Q: What does DFT (PBEsol) give for a 2D form of Ge$_2$MoCrSe$_6$ (remark: not the ground state)?
A: The maximum site-projected spin moment is 2.749 Bohr magnetons.

Q: What does optB86b-vdW give for BaMnSb$_2$ (space group I4/mmm) (-1.5% uniaxial strain along [001])?
A: The net magnetic moment μ is 0.00 μ_B/atom.

Q: What does r2SCAN meta-GGA give for Ca$_3$ZnO$_4$ (space group Pm$\bar{3}$m) (remark: doubtful: it includes the strain energy of another functional's geometry)?
A: The formation energy per atom is -2.69 eV/atom.

Q: What does PW91 give for ε-ZrH2 (space group I4/mmm) (at 4 GPa)?
A: The mean density of states in a window of roughly ±0.2 eV centred on E$_F$ is 0.202 states/eV per atom.

Task: estimate the r2SCAN meta-GGA result for WMoS$_3$O (space group Imma) (remark: doubtful: the cells may differ in a second way, such as a distortion that only some of them made, so their differences needn't come from the stated change).
Answer: ΔE vs. Amm2 order 61.03 meV/atom

Q: What does DFT-LDA give for Ce$_2$SnS$_5$ (space group Pbam) (+1% biaxial strain in the (100) plane)?
A: The calculated band-gap energy is 0.00 eV.

Task: estimate the DFT (PBEsol) result for CdMg3Sn2O8 (space group Imm2) (+2.25% shear strain between [010] and [100]).
Answer: mean NN distance 2.056 Å, shortest O–neighbor distance in the first coordination shell 2.032 Å and maximum first-shell O–neighbour separation r$_{max}$ 2.178 Å

Task: estimate the DFT (PBEsol) result for In$_3$P$_2$N (space group Cmc2$_1$).
Answer: V/N 21.5 Å³/atom

Q: What does DFT (PBE) give for HfZrO$_4$ (space group P2$_1$/m) (+2.4% biaxial strain in the (010) plane, other dimensions held)?
A: The mean NN distance is 2.074 Å, the shortest Hf–neighbor distance in the first coordination shell is 2.071 Å and the maximum first-shell Hf–neighbour separation r$_{max}$ is 2.095 Å.

Task: estimate the DFT (PBEsol) result for TeTiO$_4$ (space group Cmmm).
Answer: calculated band-gap energy 0.71 eV

Task: estimate the AM05 result for Na$_3$VAs$_2$Cl$_2$ (space group Fmm2) (at 0.5 GPa).
Answer: direction-averaged hole mass m$_h$ (harmonic mean) 0.404 m_e

Task: estimate the DFT-LDA result for NiAs-type CrSb (space group P63/mmc) (at 5 GPa).
Answer: net magnetic moment μ 1.09 μ_B/atom